Computed values

* Ta(CH3)2(NH3)Cl2 adsorbed on N-terminated ε-TaN(10-11): rev-vdW-DF2 minimum bond length from adsorbed-species tantalum to surface nitrogen 2.05 Å, d<sub>min</sub>(Ta_ads-Ta_surf) 2.95 Å, minimum bond length from adsorbed-species chlorine to surface tantalum 2.51 Å, maximum Ta–C bond distance in the adsorbate 2.23 Å, maximum Ta–Cl bond distance in the adsorbate 2.65 Å, adsorbate Ta–N bond length 2.36 Å
* tantalum on the Al sublattice at the Σ3 (112)[1-10] symmetric tilt grain boundary in RuAl with the CsCl structure, with 2.29 solute atoms per square nanometre: LAK + Landauer transport (remark: the same calculation in r2SCAN missed its lab check on pure metals' clean boundaries; may not be converged) excess specific resistance relative to the clean boundary 0.065 fΩ m², RA 0.762 fΩ m², electron reflection coefficient R (mean) 51.0 %, ballistic Landauer conductance per unit area 0.6692 ×10¹⁵ S/m²
* A-La<sub>2</sub>O<sub>3</sub>, Mn incorporated on the La sublattice, total magnetization (μB): 1 for q = +3, 2 for q = +2: HISS (remark: the spin is unsure; may be a broken-symmetry spin state; the host also self-traps holes; such barriers missed their lab check, and real ones can be far lower) classical hole-capture energy barrier from the crossing of the configuration-coordinate curves, initial charge +2 0.00 eV, Marcus barrier for hole capture in charge state +2 0.01 eV
* CsCl-type MgRh (Pm-3m): PBEsol (remark: not checked against measurements) Sharvin conductance per unit area through the (001) plane 0.971 ×10¹⁵ S/m², Sharvin conductance per unit area through the (110) plane 0.982 ×10¹⁵ S/m², Sharvin conductance per unit area through the (111) plane 1.02 ×10¹⁵ S/m², orientation-averaged ballistic conductance per unit area 0.986 ×10¹⁵ S/m²
* amorphous InGaZnO_x (In/Ga/Zn molar ratio 5/1/3), O atom (neighbours Zn at 1.89 Å (which has 4 O), In at 2.05 Å (5 O), In at 2.13 Å (5 O); 2.7 Å from the defect) at an O vacancy (charge +1; the missing O was bonded to 3 In and 1 Zn; nearest metals Zn at 1.8 Å, In at 2.2 Å, In at 2.3 Å, In at 2.5 Å and In at 3.6 Å): r2SCAN (remark: a learned potential made the glass; it may ionize in a larger cell; this form is never the stable one in HSE06) s-orbital spin population in the atom's PAW sphere 0.004 electrons, spin-up minus spin-down p occupancy of the atom's PAW sphere 0.025 electrons
* clean (0001) facet of Ru, reaction Ru(EtCp)(NC4H4) → Ru(EtCp)* + NC4H4* (Ru(EtCp)(NC4H4) = (ethylcyclopentadienyl)(pyrrolyl)ruthenium) at a full inhibitor layer of bis(dimethylamino)dimethylsilane (bound by SiMe2(NMe2)2 → SiC6H17N2* + ½ H2; 1.9 per nm²), A = 1.57 nm² per cell: r2SCAN+rVV10 (remark: the inhibitors move aside, over an unknown barrier) Ru–N distance between the reacting atoms in the transition state 3.33 Å, transition-state Ru···C separation, minimum of 5 reacting pairs 2.39 Å, TS Ru–C distance (reacting, longest of 5) 5.64 Å, transition-state Ru–Ru distance between the reacting atoms 2.35 Å
* Cl/Si(100)-(2×1) (1 ML, one Cl per dimer atom), Cl atom (bonded to Al; one of 3 alike) of intact adsorbed AlCl3, surface coverage 0.85 nm⁻²: r2SCAN on r2SCAN+rVV10 geometries ground-state q<sub>Bader</sub>(Cl) -0.79 e, Bader charge on core-ionised Cl, counting the hole's positive charge 0.03 e, adsorbate's uptake of Bader electrons in response to core ionisation (overstates the charge transfer) 0.08
* the gas-phase dissociation PH2Br⁻ → PH2 + Br⁻: ωB97M-V//ωB97X-D3(BJ) (remark: not checked against measurements) ΔE of dissociation at 0 K 0.38 eV